When Si_2O≡Si dangling bond near the Si(001)/HfSiO4 interface (0.6 Å into the Si from interface 2, the lower (001) face of Si against HfSiO4, total charge 0, reaction: Si-H + H2O → Si-OH + H2) is calculated with r2SCAN+rVV10 (remark: one path at one site in one model; not checked against measurements), the forward barrier is 1.53 eV, the reverse barrier is 1.37 eV and the reaction energy (final less initial state) is 0.16 eV.
We ran hybrid DFT (HSE06) on a Si dangling bond backed by C_2O in the interface region of SiO2 on the 3C-SiC(001) substrate (0.8 Å into the 3C-SiC from interface 1, total charge +1, reaction: Si-H + H in a bond of the channel → bare Si + H2) (remark: one path at one site in one model; the bonds that change differ from those named; an end point may not be fully relaxed; more than one step, with one saddle converged; this method missed its lab check) and found that its forward barrier is 1.49 eV and its reverse barrier is 1.29 eV.
We ran RPBE on a Si dangling bond (backed by two Si and one Ge, a centre of the Pb family) near the interface of SiO2 on biaxially strained Si0.5Ge0.5(001) (in-plane lattice constant of Si) (0.9 Å into the Si0.5Ge0.5 from interface 1, total charge 0, reaction: Si• + HCl → Si-Cl + H) (remark: one path at one site in one model; a route with other bond changes is lower; the released atom ends up bonded, not free; not checked against measurements) and found that its forward barrier is 0.65 eV.
We ran HISS on Al2SiO5/GaN(0001) interface with a nearby nitrogen vacancy (6.2 Å into the GaN from interface 2, the N face, (000-1), of GaN against Al2SiO5, total charge +2, reaction: H in the N vacancy → the vacancy + H on a nearby anion) (remark: one path at one site in one model; not checked against measurements) and found that its forward barrier is 2.57 eV.
We ran DFT (r2SCAN) on a Si dangling-bond centre with three Si neighbours near the interface of SiO2 and Si0.75Ge0.25(001) strained to Si (0.8 Å into the Si0.75Ge0.25 from interface 2, total charge 0, reaction: Si-H + NH3 → Si-NH2 + H2) (remark: one path at one site in one model; not checked against measurements) and found that its forward barrier is 1.03 eV, its reverse barrier is 0.95 eV and its reaction energy (final less initial state) is 0.08 eV.